DFT results

According to HSE06 on r²SCAN geometries, a Ga atom (bonded to 4 O; 3.74 Å from the defect) at interstitial H (charge -1; as H on metal; nearest metals Zn at 1.7 Å, Zn at 1.7 Å, In at 2.6 Å, Ga at 3.3 Å and Zn at 3.3 Å) in amorphous InGaZnO$_4$ (remark: such values missed their lab check; a learned potential made the glass; usually not the lowest form at this charge) has a ⁷¹Ga quadrupole coupling C_Q (eQV_zz/h) of 8.8 MHz.